Simulation summary

MACE-MPA-0 (machine-learned potential) run on ZnMg3Ge4O12 (No. 5) finished: incompressibility = 115 GPa
HSEsol run on ordered Hf0.5Ti0.5O2 (No. 88) finished: calculated bandgap = 4.83 eV; vs measured: Hf0.5Ti0.5O2 (orthorhombic, Pbcn): optical gap 3.42 eV (film, annealed, indirect allowed transition, XPS Hf:Ti 0.38:0.62, optical absorption)
MACE-MPA-0 (machine-learned potential) run on B2 HgCa, Ga_Hg, 1 in 16 finished: substitution energy = 0.22 eV
GGA-PBEsol run on GaAl4In3As8 (No. 38) (remark: doubtful: it includes the strain energy of another functional's geometry) finished: ΔH_mix relative to In3Ga5As8 (Amm2) and In3Al5As8 (Amm2) = 0.059 meV per atom
HSE06@PBE run on ordered ZnS0.5Se0.5 (No. 160) finished: calculated widest band gap in the vicinity of the Fermi level = 2.475 eV, calculated ε(lowest unoccupied) − ε(highest occupied) = 2.475 eV
HSE run on GeSi3 (P3m1), neutral Si-on-Ge antisite, 36-atom cell (remark: doubtful: the step to a band edge, which was taken from another method's bands, may not hold here) finished: calculated widest band gap in the vicinity of the Fermi level = 1.126 eV, calculated ε(lowest unoccupied) − ε(highest occupied) = 1.126 eV
DFT-LDA run on ilmenite-type MgGeO3 (R-3), (11-20) surface, 5.0 Å film finished: electron affinity (EA) = 4.51 eV
r²SCAN run on TiZrBa2O6 (No. 25), neutral O_i, 40-atom cell, from the pure elements finished: defect formation energy = 1.23 eV
TPSS run on HfTiCN (No. 6) finished: density of states within about 0.4 eV of the Fermi energy = 0.299 states/eV per atom
PBE+D3(BJ) run on InSbSeTe2 (R3m), sheet, 3 layers finished: cleavage energy = 0.50 J m⁻²
PBE+D3 run on MgZnCl4 (C2/m), Ga substituting for Zn, 25% Ga finished: total spin magnetic moment of the cell = 1 μB, max. atomic spin moment m_s = 0.339 μB
HSE06@PBE run on Al2PAs (R3m), (11-20) surface, 7.9 Å film finished: calculated E_g (direct) = 2.289 eV